1. bare Rh(111), ordered monolayer of the alcohol C18H38O (R-OH → RO* + ½ H2, R = octadecyl), 4.6 molecules per nm², 2 per cell: rev-vdW-DF2 tail gauche bond count 0 per cell, ⟨N_bonds⟩ (molecule–surface) 2 per molecule, avg. bond length, adsorbate O to substrate Rh 2.13 angstrom
2. monoclinic hafnium oxide (space group P2_1/c), Sn on the Hf site next to Sn on the Hf site, charge +1, spin 1/2, about C1 symmetry, nucleus: Sn with 7 O at 2.03 to 2.36 Å, part of the defect, 2.17 Å from the atom with the most spin: HSE06 (remark: the isotropic part lacks core polarization) A(¹¹⁹Sn) principal value (smallest in magnitude) 116 MHz, principal ¹¹⁹Sn hyperfine coupling constant of intermediate magnitude 120 MHz, largest-magnitude principal value of the ¹¹⁹Sn hyperfine tensor 134 MHz
3. aqueous conversion of [TeOF(OH)2]⁻ (seesaw, singlet) to [TeF(OH)4]⁻ (square pyramidal, singlet), reaction balanced with liquid water: ωB97M-V/SMD//B3LYP-D4 with no outer waters (remark: not checked against measurements) ΔG°(25 °C) 26.2 kJ mol⁻¹
4. the reaction Co(tmeda)Cl2* → CoCl2* + tmeda* on Si-terminated CoSi2(111) precovered with 8.1 Cl per nm², 1.49 nm² cell, tmeda: tetramethylethylenediamine: optB88-vdW//rev-vdW-DF2 (remark: the same calculation in rev-vdW-DF2 missed its lab check on clean surfaces' barriers; the surface itself rearranges; only an estimate, as no saddle converged) activation barrier relative to the adsorbed reactant 2.28 eV, saddle-point energy with respect to the gaseous reactant 1.14 eV
5. reaction Ni(CH2CHCH2)(Cp)* → Ni(CH2CCH2)(Cp)* + H* on Ni-terminated δ-Ni2Si(100) (axes b < a < c) precovered with 2.9 N(CH3)2 per nm², simulation cell of 1.05 nm² in the surface plane: harmonic transition-state theory on RPBE//rev-vdW-DF2 (remark: the layer rearranges into a higher form than its reference, and a lower one may exist; an adsorbate's ring lies on the surface, and has nearly left its metal; may be too fast, as any rise to the separated fragments isn't counted; the reactant is unbound in this method, so this means little) log10 of the forward rate constant in s⁻¹ at 200 °C 1.4, log10 of the forward rate constant in s⁻¹ at 300 °C 3.6, log10 of the forward rate constant in s⁻¹ at 400 °C 5.1
6. Ru (space group Fm-3m), in biaxial tension in (100), equal strains in the plane, free along its normal: r2SCAN (remark: not checked against measurements; run without spin, though a magnetic state lies lower at the highest stress; in r2SCAN an instability sets in before the peak) biaxial σ_ideal (true stress, first peak) 35.0 GPa, biaxial ε_eng at σ_peak 11.3 %, ideal biaxial strength normalised to the biaxial modulus (σ_max/M) 0.069
7. a-In–Ga–Zn–O with cation ratio In:Ga:Zn = 2:1:1, O atom (bonded to 1 In, 2 Ga and 1 Zn; 3.85 Å from the defect) at interstitial H (charge -1; as H on metal; nearest metals In at 1.8 Å, Ga at 1.9 Å, Ga at 2.7 Å, Ga at 3.2 Å and In at 3.2 Å): r2SCAN (remark: not checked against measurements; a learned potential made the glass; the structure isn't a minimum in HSE06; usually not the lowest form at this charge; includes a lasting rearrangement of the glass; without the cell's charged background, about 0.2 eV higher per unit of positive charge; with the core hole its sign may differ) initial-state oxygen 1s core-electron binding energy minus its mean value in the film without defects -0.28 eV, change in the atom's initial-state O 1s binding energy on introducing the defect -0.34 eV
8. hafnon (hafnium silicate), Cu on the Hf site, spin-polarized, total moment 2 μB at charge state -1 and 1 μB at charge state -2: DD-r²SCAN (remark: such values missed their lab check) E_rel (q = -1, from the q = -2 geometry) 1.22 eV, electron–phonon coupling strength (Huang–Rhys factor) in charge state -1, from the geometry of charge state -2 27, energy of the effective phonon mode at charge -1, 1D configuration coordinate for the -1/-2 transition 38 meV, E_rel (q = -2, from the q = -1 geometry) 1.26 eV, electron–phonon coupling strength (Huang–Rhys factor) in charge state -2, from the geometry of charge state -1 41, energy of the effective phonon mode at charge -2, 1D configuration coordinate for the -1/-2 transition 25 meV